Calculated properties

a free-standing (110) thin film of cubic zinc blende GaN (space group F-43m), 10 cation layers thick (indices based on a 4.5 × 4.5 × 4.5 Å unit cell, 2×2 supercell, coverage of 3 H2O per 57 Å² on each side) was studied in LDA on r²SCAN+rVV10 geometries (remark: not checked against measurements; sensitive to the arrangement of H), where its absolute difference in E_vac between the top and bottom surfaces equals 0.00 eV.

the gas-phase ligand exchange Ir(CH2CHCH2)(CO)3 + SiH3N(CH3)2 → Ir(N(CH3)2)(CO)3 + SiH3CH2CHCH2 was studied in ωB97M-V//ωB97X-D3(BJ) (remark: not checked against measurements), where its H(products) − H(reactants) at 298 K equals 93.6 kJ/mol, its ΔG of reaction at 100 °C and 1 bar equals 87.7 kJ/mol, its ΔG of reaction at 200 °C and 1 bar equals 86.3 kJ/mol, its ΔG of reaction at 300 °C and 1 bar equals 85.0 kJ/mol and its ΔG of reaction at 400 °C and 1 bar equals 83.7 kJ/mol.

Within DD-r²SCAN, H in an interstitial position adjacent to interstitial C in 4H-silicon carbide in P63mc, No. 186 (total magnetic moment 1 μB for q = 0 and 0 μB for q = -1, metastable configuration at q = -1) is found to have a (0/-) CTL above the VBM of 2.92 eV and a (0/-) CTL below the CBM of 0.58 eV.

Within G0W0@ωB97X-D3(BJ)//ωB97X-D3(BJ), gaseous Ga(C5Me5)Me (name: methyl(pentamethylcyclopentadienyl)gallium) (remark: not checked against measurements) is found to have a negative of the energy of occupied level 13 relative to vacuum, counted from the highest, degenerate levels grouped of 14.1 eV, a negative of the energy of occupied level 14 relative to vacuum, counted from the highest, degenerate levels grouped of 14.5 eV, a negative of the energy of occupied level 15 relative to vacuum, counted from the highest, degenerate levels grouped of 14.6 eV, a negative of the energy of occupied level 16 relative to vacuum, counted from the highest, degenerate levels grouped of 15.2 eV, a negative of the energy of occupied level 17 relative to vacuum, counted from the highest, degenerate levels grouped of 15.4 eV and a negative of the energy of occupied level 18 relative to vacuum, counted from the highest, degenerate levels grouped of 16.7 eV.

A single additional W atom in ruthenium monosilicide in Pm-3m, No. 221 (on a Si site, having kicked out the Si atom) was studied in r2SCAN, where its μ(W) equals 0 μ_B, its V_rel equals 31.4 Å3, its minimum W-Si distance equals 2.50 Å and its minimum W-Ru distance equals 2.61 Å.

Within ωB97X-D3(BJ), the gas-phase silylation Rh(Me-amd)(CO)2 + Si2H6 → Rh(SiH3)(CO)2 + SiH3N(C(CH3)(NCH3))(CH3) (Me-amd: N,N'-dimethylacetamidinate) is found to have a TS entropy at 298 K and 1 bar relative to separated reactants (singlet pathway, step 2 of 2) of -187.9 J/(mol K) and a zero-point vibrational energy (ZPVE) of the transition state relative to the separated reactants for singlet step 2 of 2 of 8.9 kJ/mol.

The reaction Si-O + H2 → Si-H + H-O of one molecule with one Si-O bond in amorphous MgSiO3 (at one 1.56 Å bond picked for a low transition state, with the attacked Si bonded to 4 O, and the leaving O to 1 Si and 1 Mg at an angle of 144° to the bond) was studied in r²SCAN on r²SCAN+rVV10 geometries (remark: barely checked against measurements; a learned potential made the glass; probably about 0.2 eV too low, to judge by coupled cluster on molecules; the search is unsure in glasses with a metal; includes the molecule's move from another atom, where it may react more easily; the attacked bond doesn't fully break), where its energy barrier relative to the most stable pre-reaction complex at the bond equals 1.81 eV.

substitutional Ru (Ni site) at the (101) twin boundary of NiSi in the MnP structure (1.98 solutes per nm² of boundary) was studied in PBEsol + Landauer transport (remark: the same calculation in r2SCAN missed its lab check on pure metals' clean boundaries; a lower structure may exist; the solute hardly binds there; the solute's site lies off the boundary plane; may not be converged), where its added area-specific resistance vs. the undoped boundary equals 0.84 fΩ m², its AR equals 2.44 fΩ m², its mean electron reflection probability equals 60.7 % and its area-normalised Landauer conductance, G/A equals 0.2485 ×10¹⁵ S/m².

a bilayer of ZrSSe (S-Zr-Se from the bottom) on GaSe sliding from AbbA BcA to AbbA CaB stacking (stacking written from the bottom layer up, anion sites capitalized, lattice mismatch fully accommodated by strain) was studied in LDA (remark: not checked against measurements; the LDA lacks long-range dispersion), where its interlayer binding energy (in AbbA BcA stacking) equals 10.84 meV/Å².

V_O near the Al2O3/In0.5Ga0.5As(110) interface (2.5 Å into the amorphous Al2O3 from interface 2, the lower (110) face of In0.5Ga0.5As against Al2O3, at a site bonded to 3 Al) was studied in HISS (remark: one site in one model; one charge is only metastable; not converged with the cell's size; the same calculation in HSE06 missed its lab check), where its E(+1/0) − E_V, with E_V of In0.5Ga0.5As equals -0.48 eV.

Within r²SCAN+rVV10, the band of the antisymmetric Ti-Cl stretch of Cl bonded to Ti (mixed with the bend of OH bonded to Hf and Ti; skeletal bend at Ti bonded to three Cl and two O; the lower in wavenumber of 2 such; one mode per cell) at the reacting site after the step Hf-O-H* + TiCl4 → Hf-O-TiCl3* + HCl (earlier: HfCl4 binds at O-H and loses Cl as HCl, then H2O replaces the grafted group's Cl with OH, releasing HCl (three times)) on α-cristobalite SiO2(101) with 4.9 single silanols per nm² (1.6 nm² cell) (remark: not checked against measurements; the product may have lower forms) is found to have an IR intensity per cell with the field normal to the surface of 0.1 km/mol.

a 3-atom palladium cluster adsorbed on θ-TaN(0001) whose next N sites are all filled by NH (best structure from the search, no reaction with the substrate) was studied in r²SCAN+rVV10 (remark: this method missed its lab check; the program warned about an electronic state; the slab's magnetism may be an artefact; an idealized termination), where its binding energy per atom relative to isolated adatoms (positive = bound) equals 0.69 eV and its cohesive energy per atom of the adsorbed cluster, including its bonding to the surface, vs. free atoms (positive = bound) equals 2.06 eV.